First-principles data

Q³ α-cristobalite SiO2(101) surface (4.9 SiOH nm⁻²), band of the torsion of OH bonded to Si (one mode per cell) at the reacting site before the step O-HfCl3* + iPrOH → O-HfCl2(OiPr)* + HCl (earlier: HfCl4 binds at O-H and loses Cl as HCl), simulation cell of 1.6 nm² by r2SCAN+rVV10 (remark: not checked against measurements) -> IR intensity per cell from the dynamic dipole normal to the surface 3.4 km/mol